formula  case  functional  remark  result
amorphous In-Ga mixed oxide with a molar In-to-Ga ratio of 1:2  O atom (bonded to 3 Ga at 1.86 to 1.94 Å), undefected host, quenched structure no. 2  LAK on r2SCAN geometries  such values missed their lab check; a learned potential made the glass  electric quadrupole coupling constant C_Q of the O-17 nucleus 4.89 MHz
a-HfO2 with a surface OH coverage of 6.7 per nm²  reaction O-H* + HfCp(NMe2)3 → O-Hf(C5H5)(NMe2)2* + HNMe2 (HfCp(NMe2)3 = (cyclopentadienyl)tris(dimethylamido)hafnium) at a full inhibitor layer of isopropanol (bound by iPrOH + OH* → C3H7O* + H2O; 5.0 per nm²), less one molecule per cell,, 1.19 nm² supercell, gas pressure 10 Pa  transition-state theory on ωB97M-V//r2SCAN+rVV10  not checked against measurements; from a constrained structure, not a true saddle; one patch of a glass that a learned potential made; the final products' energy is unknown; with estimated vibrations  log10 of net reaction events per site per second at 150 °C, disregarding competing reactions -48.6; log10 of net reaction events per site per second at 250 °C, disregarding competing reactions -40.7; log10 of net reaction events per site per second at 350 °C, disregarding competing reactions -35.3
the gas-phase abstraction Zn(C2H5)2 + H → Zn(CH3CH)(C2H5) + H2  -  r2SCAN-D4//ωB97X-D3(BJ)  -  enthalpy of reaction at 298 K -52.4 kJ/mol
Ca/Zr co-substituted AlN in the layered hexagonal phase, kept flat, with cation-site fractions of 8.33% and 8.33%, respectively  stress-free, Al40Ca4Zr4N48 SQS supercell, one configuration  r2SCAN+rVV10  the same calculation in HSE06 missed its lab check  calculated VBM–CBM gap (counting any defect levels) 2.12 eV